First-principles data

r2SCAN predicts that interstitial H in amorphous Sn-Zn oxide (Sn:Zn = 2:1) (charge -1, with H bonded to Sn at 1.69 Å, and 2.31 Å from the nearest O) (remark: a learned potential made the glass; this method's wavenumbers just missed their lab check) has a top harmonic frequency among the H vibrations of 1952 cm^-1 and a q_Bader(H) of -0.30 e.

r2SCAN gives H interstitial in an amorphous In-Al mixed oxide (In:Al = 2:1 by moles of metal) (-1 charge state, H–In bond lengths 1.91 Å and 2.17 Å, shortest H···O distance 2.54 Å) (remark: a learned potential made the glass; this method's wavenumbers just missed their lab check) a top harmonic frequency among the H vibrations of 1181 cm^-1 and a q_Bader(H) of -0.48 e.